Calculated properties

Al$_3$Zn (P4/mmm, No. 123)
functional: LDA (VWN)
density of states within about 0.2 eV of the Fermi energy: 0.402 states/eV per atom

Ca2Zn3In (Cm), (010) surface, 6.8 Å film
functional: HSEsol
density of states within about 0.2 eV of the Fermi energy: 0.388 states/eV per atom

Mo$_4$W$_2$TaTi$_2$ (C2/m, No. 12)
functional: WC
density of states within about 0.2 eV of the Fermi energy: 0.738 states/eV per atom

GaHfSc$_2$, (110)-oriented slab, film thickness ~9 Å, plane indexed on the ordered lattice, Pb replacing the outermost Ga atoms
functional: LDA
density of states within about 0.2 eV of the Fermi energy: 1.113 states/eV per atom

Sn$_3$GaSc$_2$ (001) (I4$_1$/amd, No. 141), t$_{film}$ = 15.1 Å
functional: LDA
density of states within about 0.2 eV of the Fermi energy: 0.554 states/eV per atom

Ni3Ga2Al (P4/mmm)
functional: HSE12
density of states within about 0.2 eV of the Fermi energy: 0.270 states/eV per atom

CoFe$_2$ (10$\bar{1}$0) (P$\bar{3}$m1, No. 164), t$_{film}$ = 13.7 Å
functional: HSE06
density of states within about 0.2 eV of the Fermi energy: 0.221 states/eV per atom
degree of spin polarisation around E$_F$: -26.28 %
highest spin moment of any atom: 3.262 μB

TiCuSb (I4/mmm), (100) surface, 11.6 Å film
functional: HSE06
density of states within about 0.2 eV of the Fermi energy: 0.405 states/eV per atom

Cu$_2$HfSi$_2$ (100) (I4/mmm, No. 139), t$_{film}$ = 7.4 Å
functional: r2SCAN
density of states within about 0.2 eV of the Fermi energy: 0.481 states/eV per atom

IrCa$_2$Sr (001) (Cmcm, No. 63), t$_{film}$ = 13.8 Å
functional: LDA
density of states within about 0.2 eV of the Fermi energy: 0.432 states/eV per atom

Heusler GaCo$_2$Ta (110), t$_{film}$ = 6.2 Å
functional: r2SCAN
density of states within about 0.2 eV of the Fermi energy: 0.553 states/eV per atom
degree of spin polarisation around E$_F$: -10.11 %

Cu$_3$Ni$_4$ (I4/mmm, No. 139)
functional: optB88-vdW
density of states within about 0.2 eV of the Fermi energy: 1.182 states/eV per atom
degree of spin polarisation around E$_F$: -65.03 %
highest spin moment of any atom: 0.452 μB

NiPd$_2$RuGe$_2$ (001) (P4$_2$/nmc, No. 137), t$_{film}$ = 19.1 Å
functional: HSE06
density of states within about 0.2 eV of the Fermi energy: 0.526 states/eV per atom

AlRu$_3$Nb$_2$ (110) (P4/mmm, No. 123), t$_{film}$ = 8.8 Å
functional: MS0
remark: doubtful
density of states within about 0.2 eV of the Fermi energy: 0.494 states/eV per atom

Rh$_2$TiSi (100) (I4/mmm, No. 139), t$_{film}$ = 7.8 Å
functional: TM
density of states within about 0.2 eV of the Fermi energy: 0.641 states/eV per atom

Zn$_3$Au$_3$Ca (11$\bar{2}$0) (P6$_3$/m, No. 176), t$_{film}$ = 8.3 Å
functional: r2SCAN
remark: doubtful
density of states within about 0.2 eV of the Fermi energy: 0.314 states/eV per atom

V$_2$ScB$_6$ (P6/mmm, No. 191)
functional: HSE06
density of states within about 0.2 eV of the Fermi energy: 0.250 states/eV per atom

W$_2$Ta$_3$C$_5$ (010) (Immm, No. 71), t$_{film}$ = 8.8 Å
functional: r2SCAN+D3(BJ)
density of states within about 0.2 eV of the Fermi energy: 0.348 states/eV per atom

ScMnPt2 (I4/mmm), (100) surface, 6.1 Å film
functional: vdW-DF
density of states within about 0.2 eV of the Fermi energy: 0.642 states/eV per atom
degree of spin polarisation around E$_F$: -22.13 %
highest spin moment of any atom: 4.345 μB

Fe2Pt4Ni3 (C2/m), (110) surface, 10.2 Å film
functional: HSE06
density of states within about 0.2 eV of the Fermi energy: 0.311 states/eV per atom
degree of spin polarisation around E$_F$: -34.80 %
highest spin moment of any atom: 3.654 μB

Pt$_2$SrSi (11$\bar{2}$0) (P6$_2$22, No. 180), t$_{film}$ = 10.3 Å
functional: r2SCAN
density of states within about 0.2 eV of the Fermi energy: 0.304 states/eV per atom

Ag$_3$Mg$_4$Ge (R$\bar{3}$m, No. 166)
functional: HSE12s
density of states within about 0.2 eV of the Fermi energy: 0.260 states/eV per atom

IrLaGe (P6$_3$/mmc, No. 194)
functional: HISS
density of states within about 0.2 eV of the Fermi energy: 0.599 states/eV per atom

AlB2-type VB$_2$ (10$\bar{1}$1) (P6/mmm, No. 191), t$_{film}$ = 15.6 Å
functional: LDA
density of states within about 0.2 eV of the Fermi energy: 0.386 states/eV per atom